Calculated properties

r²SCAN run on PdAu2Al6 in Immm, orthorhombic, (100) surface, film thickness 4.2 Å finished: mean nearest-neighbour (NN) spacing = 2.521 Å, separation of the film's two opposite outermost atomic planes = 2.090 Å, shortest nearest-neighbor distance = 2.463 Å
PBEsol run on NbRuAu in Cmcm, (100) surface, 9.2 Å film finished: DOS within ~0.2 eV of EF = 0.863 states/eV per atom